First-principles data

We ran r2SCAN + harmonic transition-state theory on near-interface Si dangling bond (back bonds: 2 Si, 1 O) in SiO2 on Si(001) (1.2 Å into the Si from interface 1, total charge 0, reaction: Si• + NH3 → Si-NH2 + H) (remark: one path at one site in one model; the bonds that change differ from those named; the released atom ends up bonded, not free; only one step of a longer route, starting from an intermediate; the products have a lower arrangement; only H's modes are counted; no tunnelling; not checked against measurements) and found that its H/D KIE for the reverse step at 125 °C is 2.1 and its H/D KIE for the reverse step at 400 °C is 1.7.
When a Si₂Ge-back-bonded Ge dangling bond near the interface of SiO2 with strain-free Si0.25Ge0.75(001) (1.4 Å into the Si0.25Ge0.75 from interface 1, total charge 0, reaction: Ge• + NH3 → Ge-NH2 + H) is calculated with r2SCAN + harmonic transition-state theory (remark: one path at one site in one model; the released atom ends up bonded, not free; an end point may not be fully relaxed; the products have a lower arrangement; only H's modes are counted; no tunnelling; not checked against measurements), the H/D KIE for the reverse step at 125 °C is 2.4 and the H/D KIE for the reverse step at 400 °C is 1.8.
We ran r2SCAN + harmonic transition-state theory on a dangling bond of Si3≡Si• type near the Si(001)/HfO2 interface (0.7 Å into the Si from interface 2, the lower (001) face of Si against HfO2, total charge 0, reaction: Si• + H2S → Si-SH + H) (remark: one path at one site in one model; a route with other bond changes is lower; the released atom ends up bonded, not free; only H's modes are counted; no tunnelling; not checked against measurements) and found that its H/D KIE for the reverse step at 125 °C is 2.0 and its H/D KIE for the reverse step at 400 °C is 1.6.
We ran r2SCAN + harmonic transition-state theory on a Si DB backed by three C atoms near the 4H-SiC(11-20)/SiO2 interface (0.8 Å into the 4H-SiC from interface 1, total charge 0, reaction: Si-H + H2O → Si-OH + H2) (remark: one path at one site in one model; more than one step, with one saddle converged; the products have a lower arrangement; only H's modes are counted; no tunnelling; not checked against measurements) and found that its H/D KIE for the reverse step at 125 °C is 2.7 and its H/D KIE for the reverse step at 400 °C is 2.1.